When an ordered monolayer of the thiol C12H23F3S (R-SH → RS* + ½ H2, R = 12,12,12-trifluorododecyl) on W(110) (clean surface) (coverage 3.54 molecules nm⁻², 1 per surface cell) is calculated with r²SCAN+rVV10 on rev-vdW-DF2 geometries (remark: this kind of calculation missed its lab check; such changes were mostly too negative), the work function shift ΔΦ on coating is -1.66 eV. When the reaction Si-O + H2 → Si-H + H-O of one molecule with one Si-O bond in organosilicate glass (SiCOH) with CH2 as a quarter of its bridges (modelled as Si32C16O48H32) (at one 1.63 Å bond picked for a low transition state, with the attacked Si bonded to 3 O and 1 C, and the leaving O to 2 Si at an angle of 127° to the bond, at the transition state) is calculated with r²SCAN+rVV10 (remark: the glass is a bond-switching model; the highest of 2 saddles), the imaginary frequency ω_i of the unstable mode in an otherwise rigid glass is 941 cm⁻¹, the distance between the attacked Si and the leaving O is 1.80 Å, the distance of the molecule's attacking hydrogen atom from the attacked silicon atom is 1.73 Å, the H(attacking)–H(transferred) distance is 1.24 Å and the distance between the leaving O and the transferred H is 1.08 Å.